Calculated properties

r²SCANh run on monoclinic Bi₂Te₂O₅(TeO₃)₂ (space group P2₁/c, #14) finished: net magnetic moment μ = 0.00 μB per atom